Simulation summary

Within RPBE-D3//r²SCAN+rVV10, OH adsorbed on hydroxylated α-Al2O3(0001), with 15.3 bridging OH per nm² (coverage 0.73 per nm², reacted: OH2 (with H from the surface, unbound)) (remark: not checked against measurements; other products may be lower) is found to have a reactive adsorption energy from the gas (negative if exothermic) of -1.00 eV.
Within r²SCAN ΔSCF, an In atom (with a share of the trapped electrons; neighbours O at 2.08, 2.19, 2.20 and 2.34 Å; nearest metal In at 2.81 Å; 2.25 Å from the defect) at an O vacancy (charge 0; the missing O was bonded to 4 In; nearest metals In at 2.2 Å, In at 2.2 Å, In at 2.4 Å, In at 2.4 Å and In at 3.1 Å) in amorphous phase of In-Ga-Zn-O with 4:2:3 cation stoichiometry (remark: not checked against measurements; a learned potential made the glass) is found to have a core-level In 3d binding-energy shift (relative to its element's mean in the defect-free film) of 0.09 eV.
Within r²SCAN+rVV10//rev-vdW-DF2, the reaction Ni(dmap)2* → Ni(CH3N(CH3)CH2C(CH3)O)(dmap)* + H* on Ni-terminated δ-Ni2Si(100) (axes b < a < c) (dmap: 1-dimethylamino-2-propoxide) (remark: this method puts whole depositions too far uphill) is found to have a reaction energy (each species adsorbed separately) of -0.58 eV.
Within HSE06, Sn on Zn's site in zinc-blende ZnSe (F-43m) (charge +2) is found to have a distance from Sn to Se (the 4 nearest Se) of 2.55 Å and a stretching force constant between Sn and Se (the 4 nearest Se) of 7.2 eV/Å².
the aqueous-phase oxidation of SiF₃-SnH₃ (a cluster representing SiGeSn) at the Si-Sn bond by the HO₂⁻ ion (1 M etchant, +3 explicit H2O, multi-step oxidation) was studied in r²SCAN-D4/SMD//B3LYP-D4 (remark: this method missed its lab check; in ωB97M-V/SMD it lies below a neighboring minimum, so is no barrier from that side), where its Gibbs energy of the fourth transition state relative to the separated reactants (H transfer, 25 °C) equals -62.5 kJ/mol.
Within harmonic transition-state theory on rev-vdW-DF2, the reaction Mo((CH3)3CNH)(NH)* → Mo((CH3)3CNH2)N* on Mo/N-terminated β-Mo2N(001) (remark: this method missed its lab check on barriers) is found to have a log10 of the forward rate constant in s⁻¹ (200 °C) of -10.0, a log10 of the forward rate constant in s⁻¹ (300 °C) of -5.8, a log10 of the forward rate constant in s⁻¹ (400 °C) of -2.9 and a log10 of the backward rate constant in s⁻¹ (300 °C) of 1.2.
Within r²SCAN+rVV10, polar orthorhombic (Pca21) HfO2 with Gd on 6.25% of the cation sites and Ta on 6.25% of the cation sites (stress-free, one quasi-random Hf28Gd2Ta2O64 cell, single domain, axis 1 the long one and 3 along the polarization as counted from fluorite) (remark: not checked against measurements) is found to have a piezoelectric constant d33 of -2.4 pm/V, a piezoelectric constant d31 of -2.8 pm/V, a piezoelectric constant d32 of -1.8 pm/V, a piezoelectric constant d15 of -2.4 pm/V, a piezoelectric constant d24 of 7.2 pm/V and a piezoelectric constant d33,f of a clamped film (along c) of -3.83 pm/V.
Substitutional Pt on the Si site (PtSi) in 4H-SiC (Si(h) site, total magnetization 1 μ_B (q = +1) and 2 μ_B (q = 0)) was studied in HSE06 (remark: the spin is unsure; such values missed their lab check), where its relaxation energy (charge +1, from the geometry of charge 0) equals 0.28 eV, its Huang Rhys factor (charge +1, from the geometry of charge 0) equals 4.7, its effective phonon energy (charge +1, along the +1/0 configuration coordinate) equals 49 meV, its relaxation energy (charge 0, from the geometry of charge +1) equals 0.30 eV, its Huang Rhys factor (charge 0, from the geometry of charge +1) equals 4.8 and its effective phonon energy (charge 0, along the +1/0 configuration coordinate) equals 53 meV.